First-principles data

According to optB88-vdW//rev-vdW-DF2, Ir(C₂H₄)₂(O2C5H7) adsorbed on O-precovered Ir(211) at 7.7 O nm⁻² (1.82 nm² cell, acac: acetylacetonate) (remark: the same calculation in rev-vdW-DF2 missed its lab check on clean surfaces; it may split as it lands) has an E_ads − E_ads(clean surface), positive if weaker of 0.67 eV. According to DFT-PBEsol, the band of the Ge-H stretch of GeH bonded to Ge and two Si (one mode per cell) at the reacting site after the step SiH3CH3(g) → SiH2CH3* + H* (at two bonded surface atoms (bare Ge and bare Ge)) on H-terminated Si(110) (apart from the reaction site) (lateral cell size 1.3 nm²) (remark: not checked against measurements; the product may have lower forms) has an IIR per cell (E ⊥ surface) of 11 km/mol.